First-principles data

harmonic transition-state theory on optB88-vdW//rev-vdW-DF2 predicts that the reaction Al(CH3CH(CH2)CH3)2(Cp)* → Al(CH3CH(CH2)CH3)(Cp)* + CH3CH(CH2)CH3* on Al-terminated Ni2Al3(10-11) (remark: the same calculation in rev-vdW-DF2 missed its lab check on barriers; an adsorbate's ring lies on the surface, and has nearly left its metal) has a lg(k_fwd/s⁻¹) at 200 °C of 6.8, a lg(k_fwd/s⁻¹) at 300 °C of 7.7 and a lg(k_fwd/s⁻¹) at 400 °C of 8.4.